Computed values

Within HSE06+D3, Sb2SnTeSe4 (space group P1) is found to have an alloy formation enthalpy from the P1 parent compounds Sb2SnSe5 and Sb2SnTe5 of 7.507 meV atom⁻¹.